Relaxed structures from a DFT study of S on Sb's site at the Al core of the 30° Shockley partial in AlSb (F-43m)

They can include metastable forms and reference structures, such as a clean host or a free molecule. Learned potentials proposed many of the starting structures, and made any amorphous part.

The defect in the dipole's cell (Al288SSb287, net moment 1 μB), relaxed in r2SCAN:
576
Lattice="23.3494 -21.4254 1.0394 22.1577 21.4254 -0.9375 0 0 17.4789" pbc="T T T"
Sb 13.612 10.248 -0.405
Al 16.153 11.132 -0.266
Al 31.297 11.151 -0.326
Sb 18.73 6.684 -0.215
Sb 26.312 6.671 -0.177
Al 21.259 7.564 -0.178
Al 28.822 7.565 -0.235
Sb 21.232 10.239 -0.192
Sb 28.794 10.233 -0.238
Al 23.757 11.128 -0.184
Sb 16.182 13.816 -0.238
Al 18.723 14.698 -0.158
Al 26.282 14.7 -0.175
Al 18.796 4.008 -0.143
Al 26.393 4 -0.118
Sb 23.762 13.804 -0.144
Sb 18.789 17.376 -0.065
Sb 26.318 17.374 -0.091
Al 16.526 0.443 0.042
Al 24.003 0.434 0.034
Al 21.329 18.281 -0.035
Sb 14.057 -0.468 0.094
Al 29.275 -3.118 0.25
Al 14.112 -3.144 0.286
Sb 34.453 -3.909 0.402
Al 11.683 -6.815 0.505
Al 34.443 -6.619 0.52
Sb 11.676 -4.188 0.511
Sb 9.142 -7.622 0.649
Al 6.67 -3.128 0.787
Al 36.988 -3.031 0.905
Sb 6.755 -0.442 0.974
Al 4.29 0.468 1.048
Sb 44.885 -0.463 1.171
Al 42.391 0.447 1.234
Sb 4.606 3.134 1.325
Sb 37.153 -0.333 1.354
Al 7.18 3.998 1.402
Sb 7.239 6.683 1.497
Al 37.425 4.042 1.635
Sb 37.57 6.703 1.66
Al 9.792 7.541 1.695
Sb 12.43 3.059 1.823
Al 32.578 7.637 1.805
Sb 32.571 10.289 1.836
Al 12.344 11.169 1.755
S 35.075 3.316 1.852
Al 14.955 3.993 1.946
Sb 14.909 6.676 1.863
Sb 30.093 6.685 1.94
Sb 17.429 10.246 1.932
Al 30.153 4.014 2.006
Sb 22.528 6.672 2.016
Al 17.443 7.566 1.956
Al 25.046 7.56 2.008
Sb 25.014 10.232 1.998
Al 19.963 11.129 1.991
Al 27.531 11.121 1.956
Sb 19.979 13.807 2.03
Sb 27.525 13.789 1.993
Sb 32.797 -0.393 2.099
Sb 20.08 3.115 2.064
Sb 27.657 3.106 2.071
Al 22.602 3.999 2.079
Al 22.508 14.7 2.05
Sb 22.561 17.376 2.144
Al 25.089 18.284 2.119
Sb 10.372 -0.653 2.166
Sb 25.303 -0.462 2.214
Al 20.233 0.445 2.233
Al 27.81 0.433 2.175
Sb 17.728 -0.449 2.276
Al 12.754 0.417 2.252
Sb 20.383 -18.298 2.402
Al 22.912 -17.389 2.363
Sb 22.99 -14.714 2.443
Al 22.987 -6.695 2.446
Sb 22.928 -4.02 2.371
Al 17.868 -3.12 2.396
Al 25.45 -3.133 2.376
Al 17.95 -13.839 2.508
Al 25.523 -13.822 2.453
Sb 17.959 -11.162 2.532
Sb 25.551 -11.142 2.482
Al 20.481 -10.263 2.483
Al 28.086 -10.254 2.529
Sb 20.465 -7.587 2.462
Sb 28.085 -7.571 2.497
Al 15.419 -6.693 2.544
Sb 15.366 -4.021 2.481
Sb 30.59 -3.981 2.477
Al 33.123 -3.044 2.526
Al 30.619 -6.67 2.577
Al 35.069 0.9 2.602
Sb 33.166 -11.183 2.685
Al 12.938 -10.274 2.673
Sb 12.921 -7.617 2.704
Sb 35.716 -7.555 2.734
Al 10.395 -3.232 2.666
Al 7.878 -6.747 2.852
Sb 7.89 -4.09 2.926
Al 38.26 -6.686 2.967
Sb 38.312 -3.996 3.053
Al 8.174 0.436 3.129
Al 40.883 -3.143 3.165
Sb 3.076 -0.458 3.236
Al 0.584 0.455 3.3
Sb 41.134 -0.471 3.396
Al 38.638 0.39 3.498
Sb 8.483 3.085 3.586
Sb 38.714 3.094 3.74
Al 11.065 3.903 3.936
Al 33.924 4.133 3.935
Sb 11.072 6.612 3.912
Al 36.372 7.626 3.87
Sb 33.853 6.773 3.952
Al 13.606 7.548 4.023
Sb 13.611 10.247 3.967
Al 31.31 11.14 4.045
Sb 31.47 3.098 4.137
Al 28.829 7.573 4.131
Sb 28.798 10.241 4.13
Al 16.148 11.142 4.102
Sb 16.168 13.831 4.129
Sb 16.257 3.107 4.171
Al 18.789 3.999 4.23
Sb 18.724 6.675 4.156
Sb 26.32 6.673 4.189
Al 21.254 7.56 4.194
Sb 21.231 10.236 4.178
Al 23.756 11.127 4.187
Sb 23.766 13.803 4.225
Al 18.712 14.7 4.216
Al 26.288 14.698 4.195
Al 31.519 0.404 4.303
Sb 23.883 3.108 4.273
Al 26.392 4 4.251
Sb 18.767 17.378 4.315
Sb 26.334 17.375 4.279
Al 21.306 18.282 4.34
Sb 21.538 -0.453 4.407
Sb 29.024 -0.461 4.4
Al 16.418 0.439 4.441
Al 24.041 0.438 4.391
Sb 24.152 -18.291 4.541
Al 21.66 -3.125 4.545
Sb 13.9 -0.47 4.537
Al 19.091 -17.396 4.574
Al 26.696 -17.39 4.554
Sb 26.778 -14.712 4.641
Al 21.727 -13.825 4.633
Sb 24.261 -7.581 4.639
Al 19.21 -6.689 4.648
Sb 19.15 -4.018 4.575
Sb 26.736 -4.023 4.583
Al 29.261 -3.123 4.626
Sb 19.201 -14.722 4.676
Al 29.322 -13.829 4.709
Sb 21.747 -11.148 4.664
Sb 29.359 -11.143 4.728
Al 16.723 -10.251 4.728
Al 24.275 -10.257 4.661
Sb 16.698 -7.583 4.711
Al 26.791 -6.698 4.667
Al 14.096 -3.139 4.668
Sb 14.214 -11.152 4.825
Al 31.9 -10.256 4.844
Sb 31.916 -7.557 4.786
Sb 34.485 -3.911 4.773
Al 11.64 -6.708 4.888
Al 34.45 -6.62 4.884
Sb 11.6 -4.029 4.901
Sb 9.138 -7.622 5.019
Al 6.701 -3.156 5.152
Al 35.12 0.799 5.232
Al 37.058 -3.104 5.255
Sb 6.898 -0.472 5.308
Al 4.396 0.454 5.406
Sb 44.806 -0.459 5.562
Al 42.307 0.447 5.639
Sb 37.394 -0.469 5.698
Sb 4.621 3.129 5.689
Al 7.185 4.004 5.757
Sb 7.241 6.687 5.86
Al 37.622 4.109 5.981
Sb 37.636 6.762 6.032
Sb 35.127 3.291 6.133
Al 9.793 7.544 6.059
Al 12.341 11.17 6.125
Sb 12.394 3.041 6.208
Sb 14.897 6.659 6.237
Al 32.595 7.589 6.193
Sb 32.581 10.252 6.203
Al 14.941 3.972 6.323
Al 30.189 4.014 6.331
Sb 30.096 6.681 6.303
Al 17.435 7.557 6.324
Sb 17.424 10.24 6.296
Al 27.532 11.112 6.328
Sb 32.972 -0.375 6.438
Sb 20.089 3.115 6.431
Sb 27.68 3.109 6.426
Al 22.609 3.999 6.449
Sb 22.532 6.672 6.384
Al 25.051 7.557 6.375
Sb 25.015 10.229 6.367
Al 19.96 11.122 6.359
Sb 19.979 13.8 6.395
Sb 27.52 13.78 6.368
Al 22.508 14.696 6.417
Sb 22.56 17.372 6.503
Al 25.085 18.284 6.479
Sb 17.775 -0.458 6.589
Sb 25.285 -0.46 6.601
Al 20.269 0.446 6.573
Al 27.783 0.437 6.576
Al 22.876 -17.391 6.724
Sb 22.932 -4.014 6.744
Al 25.452 -3.13 6.749
Sb 20.335 -18.295 6.753
Sb 22.977 -14.715 6.812
Al 25.511 -13.818 6.823
Sb 20.475 -7.571 6.836
Al 22.994 -6.687 6.818
Sb 15.385 -4.041 6.831
Sb 30.599 -3.98 6.839
Al 17.884 -3.129 6.753
Al 12.655 0.412 6.764
Al 17.987 -13.788 6.879
Sb 17.984 -11.123 6.906
Sb 25.546 -11.14 6.851
Al 28.083 -10.253 6.901
Al 20.502 -10.242 6.856
Sb 28.086 -7.57 6.867
Al 15.432 -6.712 6.902
Al 30.622 -6.669 6.944
Al 33.132 -3.033 6.878
Al 12.943 -10.299 7.018
Sb 12.935 -7.645 7.013
Sb 33.165 -11.182 7.053
Sb 35.71 -7.555 7.108
Al 7.875 -6.768 7.228
Al 10.379 -3.282 7.185
Sb 7.867 -4.11 7.322
Al 38.256 -6.697 7.356
Sb 38.301 -4.013 7.464
Al 40.861 -3.136 7.55
Sb 3.086 -0.455 7.556
Al 0.597 0.458 7.631
Al 7.989 0.473 7.585
Sb 10.366 -0.666 7.792
Sb 41.03 -0.457 7.816
Al 38.526 0.476 7.956
Sb 8.453 3.107 7.965
Sb 38.778 3.148 8.153
Al 36.373 7.623 8.24
Al 11.053 3.916 8.319
Sb 11.061 6.62 8.284
Sb 13.609 10.246 8.335
Al 33.859 4.086 8.377
Sb 33.86 6.744 8.366
Al 13.601 7.549 8.394
Al 31.309 11.119 8.407
Sb 16.281 3.111 8.538
Sb 31.4 3.135 8.538
Sb 18.732 6.685 8.524
Al 28.833 7.554 8.504
Sb 21.231 10.238 8.549
Sb 28.799 10.223 8.499
Al 16.151 11.129 8.472
Sb 16.179 13.812 8.5
Al 31.62 0.473 8.602
Sb 23.893 3.108 8.641
Al 18.806 4.01 8.597
Al 26.409 3.998 8.614
Sb 26.32 6.668 8.559
Al 21.262 7.563 8.563
Al 23.757 11.124 8.558
Sb 23.757 13.799 8.596
Al 18.719 14.695 8.582
Al 26.277 14.689 8.566
Sb 26.299 17.364 8.65
Sb 29.112 -0.449 8.737
Sb 18.783 17.372 8.675
Al 21.321 18.28 8.706
Sb 14.113 -0.491 8.842
Sb 21.511 -0.451 8.788
Al 24.017 0.436 8.771
Al 16.571 0.451 8.774
Sb 24.144 -18.288 8.895
Al 26.691 -17.39 8.911
Sb 19.144 -4.014 8.949
Al 21.655 -3.122 8.916
Al 19.138 -17.389 8.981
Sb 26.776 -14.713 9.004
Al 21.732 -13.818 9.009
Sb 21.756 -11.141 9.036
Al 24.281 -10.252 9.034
Sb 24.268 -7.576 9.009
Al 19.205 -6.686 9.021
Al 26.797 -6.69 9.036
Sb 26.746 -4.014 8.951
Al 14.143 -3.172 9.028
Al 29.274 -3.118 8.988
Sb 19.212 -14.712 9.05
Al 29.321 -13.837 9.078
Sb 29.357 -11.15 9.097
Al 16.717 -10.249 9.101
Sb 16.692 -7.581 9.088
Sb 34.463 -3.907 9.147
Sb 14.203 -11.142 9.201
Al 31.897 -10.259 9.213
Sb 31.91 -7.561 9.156
Al 11.692 -6.867 9.24
Sb 11.711 -4.238 9.245
Al 34.442 -6.615 9.256
Sb 9.146 -7.65 9.383
Al 6.65 -3.155 9.525
Al 37.021 -3.066 9.648
Sb 6.696 -0.462 9.707
Al 4.244 0.479 9.797
Sb 44.863 -0.463 9.911
Al 42.372 0.448 9.971
Sb 37.182 -0.403 10.108
Sb 4.591 3.14 10.064
Al 7.17 4.001 10.146
Sb 7.232 6.685 10.238
Al 37.576 4.088 10.373
Sb 37.626 6.746 10.406
Al 9.786 7.544 10.436
Al 12.341 11.168 10.495
Sb 12.44 3.07 10.557
Sb 35.071 3.271 10.582
Sb 14.911 6.68 10.602
Al 32.589 7.62 10.563
Sb 32.577 10.275 10.582
Al 14.969 3.999 10.686
Sb 30.1 6.678 10.684
Al 17.446 7.569 10.696
Al 25.057 7.556 10.748
Sb 17.428 10.249 10.673
Sb 25.022 10.228 10.737
Al 19.962 11.129 10.731
Al 27.541 11.113 10.696
Sb 27.53 13.783 10.731
Sb 10.435 -0.675 10.752
Sb 20.097 3.118 10.803
Sb 27.665 3.106 10.812
Al 22.622 4 10.82
Al 30.166 4.006 10.752
Sb 22.536 6.673 10.755
Sb 19.976 13.807 10.77
Al 22.505 14.698 10.791
Sb 32.748 -0.452 10.851
Al 27.82 0.434 10.913
Sb 22.554 17.374 10.884
Al 25.079 18.281 10.861
Sb 25.311 -0.458 10.954
Sb 17.759 -0.45 11.007
Al 12.826 0.438 10.966
Al 20.258 0.448 10.969
Sb 20.386 -18.297 11.141
Al 22.909 -17.39 11.104
Sb 22.934 -4.013 11.111
Al 17.886 -3.122 11.133
Al 25.454 -3.129 11.115
Sb 22.987 -14.714 11.184
Al 17.978 -13.797 11.25
Al 25.517 -13.823 11.195
Sb 25.545 -11.146 11.223
Al 20.499 -10.244 11.224
Sb 20.476 -7.572 11.204
Sb 28.072 -7.583 11.238
Al 22.995 -6.686 11.186
Sb 15.388 -4.034 11.224
Sb 30.566 -4.012 11.215
Sb 17.982 -11.13 11.275
Al 28.079 -10.262 11.271
Al 15.43 -6.705 11.282
Al 30.605 -6.691 11.317
Al 33.09 -3.079 11.264
Sb 33.162 -11.182 11.424
Al 12.945 -10.292 11.415
Sb 12.935 -7.638 11.442
Al 10.409 -3.287 11.365
Al 35.052 0.728 11.369
Sb 35.713 -7.557 11.474
Al 7.888 -6.767 11.589
Al 38.262 -6.704 11.715
Sb 7.893 -4.102 11.657
Sb 38.321 -4.024 11.805
Al 8.166 0.44 11.783
Al 40.883 -3.147 11.909
Sb 3.05 -0.461 11.979
Al 0.563 0.458 12.04
Sb 41.139 -0.476 12.142
Al 38.647 0.397 12.242
Sb 8.5 3.076 12.313
Sb 38.795 3.097 12.503
Sb 11.073 6.617 12.648
Al 36.371 7.62 12.608
Al 11.082 3.911 12.679
Sb 13.611 10.25 12.706
Al 33.87 4.168 12.809
Sb 33.84 6.805 12.753
Al 13.608 7.552 12.763
Al 16.149 11.141 12.847
Al 31.32 11.129 12.795
Sb 16.268 3.114 12.909
Sb 31.434 3.098 12.926
Sb 18.73 6.679 12.894
Sb 26.329 6.67 12.934
Al 21.259 7.562 12.931
Al 28.84 7.567 12.875
Sb 21.235 10.238 12.916
Sb 28.805 10.237 12.874
Al 23.76 11.127 12.924
Sb 16.169 13.828 12.88
Al 26.293 14.699 12.932
Sb 23.901 3.111 13.021
Al 18.8 4.003 12.967
Al 26.417 3.998 13.004
Sb 23.77 13.804 12.962
Al 18.713 14.699 12.959
Sb 26.341 17.376 13.012
Sb 29.019 -0.466 13.145
Al 24.047 0.439 13.132
Al 31.515 0.402 13.057
Sb 18.767 17.377 13.06
Al 21.306 18.282 13.084
Sb 13.938 -0.47 13.24
Sb 21.542 -0.45 13.153
Al 16.445 0.447 13.158
Sb 24.142 -18.29 13.288
Al 19.137 -17.396 13.345
Al 26.689 -17.391 13.302
Sb 19.154 -4.014 13.321
Sb 26.73 -4.025 13.324
Al 21.664 -3.121 13.287
Sb 19.213 -14.718 13.417
Sb 26.774 -14.713 13.383
Al 21.732 -13.82 13.378
Sb 21.751 -11.144 13.407
Al 24.276 -10.256 13.404
Sb 24.26 -7.58 13.381
Al 19.212 -6.685 13.39
Al 26.788 -6.699 13.409
Al 14.105 -3.142 13.395
Al 29.253 -3.128 13.363
Al 29.319 -13.832 13.454
Sb 29.357 -11.147 13.469
Al 16.724 -10.246 13.47
Sb 16.7 -7.579 13.458
Sb 31.914 -7.562 13.526
Sb 34.48 -3.912 13.511
Sb 14.218 -11.154 13.575
Al 31.898 -10.259 13.586
Al 11.645 -6.711 13.609
Al 34.448 -6.619 13.624
Sb 11.61 -4.032 13.615
Sb 9.144 -7.628 13.764
Al 6.711 -3.152 13.887
Al 37.061 -3.11 13.993
Sb 6.931 -0.469 14.002
Al 35.109 0.715 13.989
Al 4.417 0.45 14.116
Sb 44.81 -0.46 14.31
Sb 37.42 -0.483 14.449
Al 42.314 0.449 14.381
Sb 4.629 3.124 14.424
Al 7.197 3.988 14.499
Sb 7.247 6.676 14.595
Al 37.601 4.087 14.701
Sb 37.631 6.745 14.769
Al 9.796 7.541 14.802
Sb 12.414 3.057 14.937
Al 12.342 11.171 14.866
Sb 35.126 3.212 14.968
Sb 14.905 6.669 14.975
Al 32.594 7.597 14.97
Sb 17.429 10.243 15.038
Sb 32.58 10.261 14.977
Al 14.95 3.984 15.062
Al 30.207 4.013 15.112
Sb 22.533 6.673 15.123
Sb 30.098 6.681 15.06
Al 17.441 7.562 15.064
Al 25.051 7.559 15.113
Sb 25.016 10.231 15.106
Al 19.964 11.126 15.098
Al 27.533 11.119 15.066
Sb 19.984 13.803 15.135
Sb 27.525 13.787 15.106
Sb 32.95 -0.403 15.199
Sb 20.088 3.116 15.171
Sb 27.694 3.111 15.201
Al 22.609 4 15.187
Al 22.513 14.699 15.155
Sb 22.571 17.375 15.242
Al 25.099 18.287 15.218
Sb 17.758 -0.451 15.334
Sb 25.28 -0.459 15.348
Al 20.257 0.446 15.314
Al 27.779 0.436 15.318
Al 12.651 0.417 15.42
Sb 20.346 -18.295 15.533
Al 22.884 -17.392 15.487
Sb 22.929 -4.014 15.488
Al 17.874 -3.123 15.493
Al 25.449 -3.13 15.491
Sb 22.979 -14.716 15.557
Al 17.98 -13.795 15.613
Al 25.512 -13.82 15.568
Sb 17.98 -11.128 15.647
Sb 25.545 -11.142 15.593
Al 28.081 -10.257 15.643
Al 20.498 -10.243 15.596
Sb 20.471 -7.572 15.58
Sb 28.08 -7.576 15.607
Al 15.425 -6.701 15.643
Al 22.991 -6.687 15.56
Sb 15.374 -4.03 15.577
Sb 30.584 -3.995 15.577
Al 33.112 -3.052 15.615
Al 30.615 -6.679 15.683
Sb 33.166 -11.184 15.794
Al 12.937 -10.281 15.757
Sb 12.924 -7.624 15.758
Sb 35.71 -7.553 15.848
Al 10.388 -3.233 15.883
Al 7.878 -6.748 15.966
Al 38.253 -6.688 16.104
Sb 7.881 -4.092 16.057
Sb 38.293 -3.999 16.216
Al 40.859 -3.135 16.293
Sb 10.423 -0.643 16.342
Sb 3.119 -0.454 16.284
Al 8.054 0.454 16.292
Al 0.623 0.455 16.366
Sb 41.049 -0.457 16.564
Al 38.55 0.471 16.684
Sb 8.466 3.096 16.702
Sb 38.715 3.145 16.912
Sb 11.067 6.614 17.022
Al 36.369 7.632 16.964
Al 11.061 3.906 17.055
Sb 33.881 6.696 17.14
Al 13.603 7.55 17.133
Al 33.957 4.026 17.249
Al 31.606 0.459 17.343
Sb 16.274 3.109 17.278
Sb 31.465 3.126 17.33
Sb 23.88 3.107 17.385
Sb 21.495 -0.452 17.532
Sb 29.102 -0.452 17.483
Sb 24.164 -18.292 17.644
Al 19.103 -17.388 17.746
Al 26.708 -17.394 17.655
Sb 26.783 -14.715 17.744
Sb 24.267 -7.578 17.75
Sb 19.132 -4.012 17.691
Sb 26.746 -4.014 17.693
Al 21.645 -3.124 17.658
Sb 19.203 -14.716 17.789
Al 21.729 -13.821 17.751
Al 29.329 -13.841 17.815
Sb 29.36 -11.152 17.835
Sb 21.751 -11.146 17.777
Al 24.278 -10.254 17.775
Al 16.712 -10.248 17.839
Sb 16.681 -7.578 17.83
Al 19.196 -6.685 17.761
Al 26.796 -6.691 17.777
Sb 14.195 -11.133 17.94
Sb 31.911 -7.56 17.896
Al 31.899 -10.259 17.954
